Calculated properties

With r2SCAN+rVV10, we obtain for a substitutional Mo atom occupying the Nb site at the (11-20) wall between 180° domains in R3c LiNbO$_3$ (Y-type wall, q = +1, defect at (0.5, 0.5, 0.5) in the rhombohedral cell of the paraelectric parent, 82 Å² of wall per defect) a d$_{min}$(Mo) at the lowest-energy domain-wall site of 1.79 Å, an AIM charge of Mo (Bader partitioning) at its optimal site at the domain wall of 2.88 e, a shortest Mo bond length in the preferred domain of 1.79 Å and a net atomic charge of Mo from Bader analysis, preferred domain of 2.88 e.